Simulation summary

hexafluoroacetylacetone (enol) adsorbed on hydroxylated monoclinic HfO2(-111), with 2.3 terminal OH, 2.3 bridging OH and 2.3 H2O per nm², coverage 0.76 per nm², intact | r²SCAN+rVV10 (remark: at best metastable, as a reacted form is lower in r2SCAN+rVV10; a bond of the surface opens) | shortest bond length between an C atom of the adsorbate and an Hf atom of the surface 2.57 angstrom | shortest bond length between an C atom of the adsorbate and an O atom of the surface 1.39 angstrom | shortest H-bond distance r(H···O), surface-donated 1.64 angstrom | largest Δr(C–C) upon adsorption 0.152 angstrom | largest change in C-O bond length on adsorption 0.103 angstrom | largest change in C-F bond length on adsorption 0.026 angstrom